{"compound": "rock-salt RbBr", "space_group": "Fm-3m", "system": "(110) surface, 9.7 Å film", "method": "PBE+D3", "CBM depth below vacuum [eV]": 1.66}
{"compound": "HfSeTe", "space_group": "P3m1, trigonal", "system": "As_{Se} center, substituted fraction x = 1/9", "method": "PBE+D3(BJ)", "density of states N(E) averaged over approximately EF ± 0.4 eV [states/eV per atom]": 0.215}